Calculated properties

1. Hf3InN in Pm-3m, #221: LDA (remark: doubtful: it includes the strain energy of another functional's geometry) ΔHf -0.93 eV atom⁻¹